With transition-state theory on HSE06-D3(BJ)//r2SCAN+rVV10, we obtain for the reaction Ge (second layer) + Si (top layer) → Ge (top layer) + Si (second layer) (direct exchange between the top two layers; the two bonded atoms swap places directly, with no adatom or vacancy to help) on clean silicon (001) 2×1 surface under an equibiaxial in-plane strain of −3.0% (2.22 nm² simulation cell) (remark: not checked against measurements; a bare dimer is flat rather than buckled in some state; its electronic state is in doubt) a log10[k(400 °C)/s⁻¹] of 2.5, a log10[k(600 °C)/s⁻¹] of 5.0, a log10[k(800 °C)/s⁻¹] of 6.7 and a log10[k(1000 °C)/s⁻¹] of 7.8.
With transition-state theory on r2SCAN+rVV10, we obtain for the reaction O-SiMe2(NMe2)* + MeOH → O-SiMe2(OMe)* + HNMe2 (co-reactant's ligand exchange; following O-H* + SiMe2(NMe2)2 → O-SiMe2(NMe2)* + HNMe2; the grafted Si is bonded to one O of the surface) on α-cristobalite SiO2(101) with 4.9 single silanols per nm² (1.63 nm² cell) (remark: this method missed its lab check on barriers; a higher saddle may lie on the way) a log10 of the rate constant in s⁻¹ from the adsorbed state at 100 °C of -2.3, a log10 of the rate constant in s⁻¹ from the adsorbed state at 200 °C of 0.9, a log10 of the rate constant in s⁻¹ from the adsorbed state at 300 °C of 2.9 and a log10 of the rate constant in s⁻¹ from the adsorbed state at 400 °C of 4.4.
With transition-state theory on r2SCAN+rVV10, we obtain for the etch step (*Si)SiF3 + HF(g) + NH3(g) → *SiH + NH3(g) + SiF4(g) (HF breaking the last Si-Si back bond, with NH3 as the proton's relay; once the site has reacted with 2 HF) on Si(110), with one H on each top Si atom (1.25 nm² cell) (remark: this method missed its lab check on barriers) a log10 of the rate constant of crossing the barrier in s⁻¹ (from an intermediate, 25 °C) of 5.7, a log10 of the rate constant of crossing the barrier in s⁻¹ (from an intermediate, 250 °C) of 9.2 and a log10 of the rate constant of crossing the barrier in s⁻¹ (from an intermediate, 600 °C) of 11.0.